Task: estimate the DFT-r2SCAN result for an O vacancy with added 2 H near the interface of SiO2 on the polar faces of 4H-SiC (0.9 Å into the amorphous SiO2 from interface 1, the Si face, (0001), of 4H-SiC against SiO2) (remark: one site in one model; shallow levels aren't counted; the passivant doesn't stay bonded at the defect).
Answer: thermodynamically stable charge state with E$_{F}$ at the 4H-SiC valence band maximum 2 e and q at E$_{F}$ = E$_{CBM}$ (4H-SiC) 0.00 e